1. AsAuO5Zr (space group C2/c, monoclinic): DFT (r2SCAN) ⟨d⟩ from the Au site to its 7 NNs 2.695 Å